crystal & space group & system & functional & remark & result \\
\hline
thermal ALD of MoSi2 on Si-terminated tetragonal MoSi2(112) from MoI4, then Si2H6 & - & doses: 10 Pa for 2 s then 100 Pa for 10 s, with 5 s purges & a mean-field microkinetic model on optB88-vdW//rev-vdW-DF2 (worse than guessing on published processes) & this model missed its lab check; growth from the precursor alone may be false; some by-products' volatility is assumed; saturation is unsure, as dense layers rebuild the surface; self-limited growth; the amount may depend on the film's assumed reach & net Mo deposition per ALD cycle at 300 °C 16 atoms/nm²; net Si deposition per ALD cycle at 300 °C 32 atoms/nm²; net Mo deposition per ALD cycle at 400 °C 28 atoms/nm²; net Si deposition per ALD cycle at 400 °C 56 atoms/nm² \\
V_O near the a-ZrO2/a-Al2O3 interface & - & 1.1 Å from interface 2 in a-Al2O3, coordinated by 2 Al and 1 Zr & TASK & one site in one model; a lower structure may be missing; the same calculation in HSE06 missed its lab check & (+2/0) charge transition level above the a-ZrO2 VBM 3.57 eV \\
bare (110) face of tungsten & - & reaction Ru(EtCp)2 → C14H17Ru* + H* (by C-H scission; Ru(EtCp)2 = bis(ethylcyclopentadienyl)ruthenium) at a full inhibitor layer of 3-hexyne (bound by hexyne → C6H9* + ½ H2; 3.4 per nm²), 1.48 nm² periodic slab, gas held at 10 Pa & transition-state theory on rev-vdW-DF2//r2SCAN+rVV10 & not checked against measurements; an unconfirmed saddle; assumes that the H is carried off; with estimated vibrations & log₁₀ of the net reaction rate per surface site (s⁻¹) at 150 °C, side reactions ignored -15.2; log₁₀ of the net reaction rate per surface site (s⁻¹) at 250 °C, side reactions ignored -12.7; log₁₀ of the net reaction rate per surface site (s⁻¹) at 350 °C, side reactions ignored -10.9 \\
the reaction CoH(PF3)* → Co(PF3)* + H* on Co/Si-terminated CoSi(100) & - & - & harmonic transition-state theory on rev-vdW-DF2 & this method missed its lab check on barriers & log10 of the rate constant of the forward reaction in s⁻¹ at 200 °C 8.5; log10 of the rate constant of the forward reaction in s⁻¹ at 300 °C 9.4; log10 of the rate constant of the forward reaction in s⁻¹ at 400 °C 10.0; log₁₀(k_−1/s⁻¹), reverse step, per site with θ = 1 for each reacting adsorbate, T = 300 °C 13.0 \\
cleavage of the Ge–Si bond by H3PO4 in water for the Ge(SiH3)(OH)2-SiH3 cluster model of SiGe & - & 3 additional explicit water molecules, 1 M etchant, direct pathway without adduct formation & r2SCAN-D4/SMD//B3LYP-D4 & this method missed its lab check; ωB97M-V's barriers for Ge and SiGe are far above those from measured etch rates & Gibbs energy of activation at 25 °C taken as the largest increase from the reactants or any preceding minimum 146.5 kJ/mol; common logarithm of the transition-state theory (TST) rate per bond per second in 1 molar etchant at 25 °C -12.9 \\
amorphous Ga-Zn mixed oxide with a molar Ga-to-Zn ratio of 1:1 & - & Ga atom (bonded to 4 O; 3.63 Å from the defect) at interstitial H (charge -1; as H on metal; nearest metals Zn at 1.6 Å, Zn at 1.9 Å, Ga at 2.2 Å, Ga at 3.0 Å and Ga at 3.1 Å) & DFT-r2SCAN & such values missed their lab check; a learned potential made the glass; usually not the lowest form at this charge & C_Q (e²qQ/h) of ⁷¹Ga -8.4 MHz; quadrupolar asymmetry 0.57 \\
gaseous AlFBr2 & - & name: dibromofluoroaluminium & PBE0-D3(BJ)//ωB97X-D3(BJ) & - & VIE 10.88 eV; adiabatic ionisation energy 10.59 eV \\
zinc-blende Si0.5Ge0.5 & - & O–H defect pair (O_i–H_i), an ordered alloy, charge 0, spin 1/2, about Cs symmetry, nucleus: H with 1 Si at 1.52 Å, part of the defect, 4.59 Å from the atom with the most spin & DFT-HSE06 & this charge is never the stable one & isotropic ¹H HFCC a_iso 0.86 MHz; axial component b of the ¹H hyperfine tensor (with A∥ = a + 2b) 0.62 MHz; integrated spin magnetization in the atom's Voronoi volume 0.005 electrons \\
polar orthorhombic (Pca21) ZrO2 with Ba on 6.25% of the cation sites and W on 6.25% of the cation sites & - & stress-free, one quasi-random Zr28Ba2W2O64 cell & DFT-r2SCAN & not checked against measurements; the polar phase is strongly distorted & lattice constant a 5.361 Å; lattice constant b 5.131 Å; unit-cell parameter c 5.161 Å \\
Hf_1 on Ru(0001) & - & - & RPBE & the same calculation in r2SCAN+rVV10 missed its lab check on metal adatoms & adsorption energy relative to the free atom (negative = bound) -6.571 eV \\
gaseous SeHEt & - & name: ethylhydridoselenium & ωB97X-D3(BJ) & - & distance from central Se to ligand H 1.464 Å; distance from central Se to ligand C 1.951 Å; θ_C-Se-H 95 ° \\
isolated neutral Li–I diatomic system & - & lowest-lying state found, measured from the free-atom dissociation limit & scalar-relativistic CCSD(T) & not checked against measurements & interatomic potential at 0.9 Å 57.42 eV; interatomic potential at 1 Å 38.68 eV; interatomic potential at 1.1 Å 26.66 eV; interatomic potential at 1.2 Å 18.33 eV; interatomic potential at 1.3 Å 12.21 eV; interatomic potential at 1.4 Å 7.608 eV \\
single Mn atom on free-standing monolayer 1H-WSe2 with a single W vacancy & - & - & RPBE on r2SCAN+rVV10 geometries & not checked against measurements; leaving the opening costs more & through-sheet diffusion barrier from the deepest site 0.18 eV \\
gaseous BCl2(NMe3) & - & name: dichloro(trimethylamine)boron & ωB97X-D3(BJ) & - & distance from central B to ligand Cl 1.816 Å; internuclear separation R(B–N) 1.620 Å; Cl–B–Cl angle 114 °; θ_Cl-B-N 111 ° \\
CF2C(O)CC(CF3)O adsorbed on Rh(211) & - & - & rev-vdW-DF2 & - & total net Bader charge summed over the adsorbate atoms -1.11 e; work function change upon adsorption at one adsorbate per 1.78 nm² 0.42 eV; wavenumber of the stiffest harmonic adsorbate mode 1398 cm-1 \\
a-InGaZnO4 obtained at a quenching rate of 270 K ps⁻¹ & - & O atom (bonded to 3 In and 1 Ga; 2.97 Å from the defect) at an O vacancy (charge 0; the missing O was bonded to 2 In, 1 Ga and 1 Zn; nearest metals Ga at 1.6 Å, In at 1.9 Å, Zn at 2.0 Å, In at 2.3 Å and In at 3.6 Å) & HSE06 on r2SCAN geometries & such values missed their lab check; a learned potential made the glass & ¹⁷O QCC (C_Q) 2.18 MHz \\
amorphous SiO2 surface with an OH density of 4.1 nm⁻² & - & reaction O-SiH(NMe2)2* + H2O → O-SiH(NMe2)(OH)* + HNMe2 (co-reactant's ligand exchange; following O-H* + SiH(NMe2)3 → O-SiH(NMe2)2* + HNMe2; the grafted Si is bonded to one O of the surface), 1.45 nm² surface cell & rev-vdW-DF2//r2SCAN+rVV10 & not checked against measurements; one patch of a glass that a learned potential made; the by-product is still bonded & ΔE_rxn from the separated reactants to the adsorbed products, prior to desorption -0.37 eV; desorption energy of the gas-phase product 0.14 eV \\
ytterbium-doped tetragonal ZrO2 (space group P42/nmc) with Yb on 12.5% of its cation sites and compensating vacancies on 3.12% of its O sites & - & no applied stress, one SQS realization with cell contents Zr28Yb4O62 & r2SCAN+rVV10 & not checked against measurements & K_VRH 190 GPa; Hill-averaged shear modulus 76 GPa \\
single layer of NbOI2-type NbOI2 & - & in a form with no polar shift, on its own relaxed lattice & r2SCAN+rVV10 & not checked against measurements & total energy with respect to the polar structure 8.88 meV per 8-atom cell \\
the gas-phase dissociative ionization e⁻ + SnMe3 → SnMe2⁺ + CH3 + 2 e⁻ & - & - & B2GP-PLYP-D3(BJ)//ωB97X-D3(BJ) & not checked against measurements & thermochemical threshold at 0 K 9.24 eV \\
the gas-phase reaction [Mo(OEt)5]2 → 2 Mo(OEt)5 & - & - & r2SCAN-D4//PBE0-D3(BJ) & not checked against measurements; a ground state's spin is unsure & dissociation enthalpy at 298 K 130.5 kJ/mol \\
one F atom replacing one O atom in amorphous In-Ga oxide (In:Ga atomic ratio 3:1) & - & n-type limit (EF at the CBM), chemical potentials set by ½F2 and ½O2, original first shell of the O site: Ga at 1.97 Å, In at 2.12, 2.19 and 2.32 Å & HSE06 (relaxed in HSE06) & a learned potential made the glass; not checked against measurements; one site in one model & formation energy in charge state +1 -1.57 eV; formation energy in charge state -1 0.75 eV \\
reactant complex of the gas-phase abstraction Ru(CH2CHCHCH2)(PhEt) + OH → Ru(cyclo[C(CHCH3)CHCHCHCHCH])(CH2CHCHCH2) + H2O & - & doublet; PhEt: ethylbenzene & ωB97X-V & - & interatomic distance R(C-H) for the bond cleaved during the reaction 1.10 Å; Mayer bond order (MBO) of the C–H bond cleaved during the reaction 0.94; O-H bond distance (bond that forms during the reaction) 2.60 Å; Mayer bond order of the new O–H bond made by the reaction 0.00 \\
LaRhIn5 & P4/mmm & at the r2SCAN equilibrium geometry & r2SCAN with spin–orbit coupling & - & ⟨vF⟩ 8.31 ×10⁵ m/s \\